DFT results

r²SCAN gives B2PN [Amm2] an onset energy of strong light absorption (abs. coeff. 10/μm) of 2.096 eV, an optical reflectance for 589 nm light of 30.10 %, a RI at 589 nm of 3.357, an absorption index k at 589 nm of 0.475, a RI at 193 nm of 2.168 and an absorption index k at 193 nm of 0.587.
r²SCAN gives MoP [P63/mmc] (biaxial ε_∥ = -1%, (0001) plane) a lowest optical phonon frequency at Γ (imaginary shown as negative) of 170.5 cm^-1.
r²SCAN predicts that Cr3GaHfSe8 [R3m] (up-up-down magnetic order) has a largest local spin magnetic moment μ_spin of 2.837 μB and a magnetic energy difference ΔE vs. the FM-start calculation of 35.77 meV per Cr atom.
HSEsol predicts that Co5Cu2 [Immm] has a net magnetic moment μ of 1.37 μB per atom.